Computed values

* ordered Cs0.5K0.5F (P4/mmm, #123): rSCAN (remark: doubtful: it includes the strain energy of another functional's geometry) ΔE_mix vs. Fm-3m CsF and Fm-3m KF 66.58 meV atom⁻¹